| crystal | symmetry | system | method | remark | result |
|---|---|---|---|---|---|
| amorphous SiO2 with 4.1 OH per nm² | - | dichlorobis(cyclopentadienyl)hafnium adsorbed on a full inhibitor layer of bis(dimethylamino)dimethylsilane (bound by SiMe2(NMe2)2 + H* → SiC4H12N* + C2H7N; 2.1 per nm²), less one molecule per cell,, 1.45 nm² cell | rev-vdW-DF2//r²SCAN+rVV10 | not checked against measurements; one patch of a glass that a learned potential made; the reference layer relaxed to a lower form; the slab has a lower form | non-dissociative adsorption energy (negative if bound) -0.81 eV |
| fluorine incorporated in place of oxygen in a low-density amorphous InGaZnO4 network (mass density 4.75 g/cm³) | - | where the host O atom was bonded to Ga at 1.84 and 2.02 Å, to In at 2.25 Å and to Zn at 2.35 Å | DD-PBE0 | a learned potential made the glass; not checked against measurements; one site in one model; includes a lasting rearrangement of the glass | E_CBM - E(+/-) 0.10 eV |
| diamond cubic Si | Fd-3m | Sn on Si's site next to interstitial N, charge -1, Cs symmetry | PBEsol at r²SCAN's lattice | - | mean N–Si distance over 3 neighbors of the defect N atom in a 64-site cell with one k-point 1.755 Å |
| AlHF* → AlH* + F* on the Al-terminated Al3Ti(110) surface | - | - | rev-vdW-DF2 | - | length of the breaking Al-F bond in the transition state 2.68 Å; transition-state imaginary-mode wavenumber with immobile slab atoms, sign dropped 94 cm^-1; net Bader charge of the adsorbate at the transition state -1.03 e; zero-point vibrational energy correction to the forward reaction barrier -0.03 eV |
| bare Mo(110) | - | inhibitor layer of 1,3-dimethylimidazol-2-ylidene (bound by IMe → C5H7N2* + ½ H2), 1.54 nm² cell | RPBE//r²SCAN+rVV10 | r2SCAN+rVV10 missed its lab check on layers' densities and losses | reaction energy per additional molecule on increasing the coverage from 0 to 0.7 nm⁻² -1.25 eV; reaction energy per additional molecule on increasing the coverage from 0.7 to 1.3 nm⁻² -0.96 eV; reaction energy per additional molecule on increasing the coverage from 1.3 to 2 nm⁻² -0.29 eV; reaction energy per additional molecule on increasing the coverage from 2 to 2.6 nm⁻² 0.05 eV; reaction energy per additional molecule on increasing the coverage from 2.6 to 3.3 nm⁻² 1.11 eV |
| reaction CHC(O)CHCO* + O* → CC(O)CHCO* + OH* on the Ru(10-11) surface | - | - | optB88-vdW//rev-vdW-DF2 | the same calculation in rev-vdW-DF2 missed its lab check | energy barrier measured from the isolated adsorbed reactants 1.57 eV |